Computed values

r²SCAN+rVV10 run on hexafluorobutadiene adsorbed on bare MgO(100), coverage 0.71 per nm², intact (remark: at best metastable, as a reacted form is lower in r2SCAN+rVV10) finished: shortest C_ads–Mg_surf bond distance = 2.45 Å, shortest F_ads–Mg_surf bond distance = 2.08 Å, shortest C_ads–O_surf bond distance = 1.35 Å, largest Δd(C-F) on adsorption = 0.168 Å, largest change in C-C bond length on adsorption = 0.131 Å